First-principles data

When Ga$_2$Ca$_2$O$_5$ (Pbca, no. 61) is calculated with DFT-HSE06, the volume is 12.8 Å³ per atom.
We ran DFT-r2SCAN on GaSc$_4$S$_2$ (Cmcm, no. 63) and found that its bulk modulus is 90 GPa.
When Mn$_{13}$Cu$_{11}$O$_{32}$ (C2/m, no. 12) is calculated with r2SCAN+U, the largest atomic moment is 3.42 μB, the magnetisation is 0.77 T, the size of the spin polarisation at Fermi level is 100 % and the lead of parallel spins over the best other order is -20 meV per magnetic atom.
When ScIn2Se2S2 (C2/m) (no spin) is calculated with r2SCAN+rVV10, the density is 4.81 g/cm³ and the cohesive energy is 4.14 eV/atom.
When the BiHgNa$_3$ (10$\bar{2}$) surface (P2$_1$/m, no. 11) is calculated with r2SCAN+rVV10, the surface energy is 0.40 J/m².
When ZnCu$_2$GeTe$_2$S$_2$ (C2, no. 5) is calculated with DFT-r2SCAN, the calculated Kane energy of the transition across the least direct gap is 2.23 eV.
We ran DFT-r2SCAN on B-type Gd$_2$O$_3$ and found that its density is 8.32 g/cm³, its energy above competing phases is 21 meV/atom and its cohesive energy is 7.01 eV/atom. As measured, it has a density of 8.22 g/cm³ (monoclinic).
We ran r2SCAN+rVV10 on monoclinic Cu$_2$GeS$_3$ and found that its shear modulus is 37 GPa and its Young's modulus is 97 GPa.
When Pr$_2$GeAs (Cmcm, no. 63) is calculated with DFT-r2SCAN, the density is 6.51 g/cm³, the energy above competing phases is 10 meV/atom and the states at Fermi level is 0.37 per eV per atom.
We ran DFT-r2SCAN on SnSiTe$_3$ (P2$_1$/c, no. 14) and found that its bulk modulus is 11 GPa.
We ran Meep, on r2SCAN+U with the gap of HSE06 on Co$_3$O$_5$B (Pbam, no. 55) and found that its wire-grid extinction ratio at 365 nm is 3.8 dB and its wire-grid transmittance at 365 nm is 89 %.
When FePd7 (I4/mmm) is calculated with r2SCAN, with independent particles, the film's extinction coefficient k at 365 nm is 3.05 and the film's refractive index n at 365 nm is 1.50.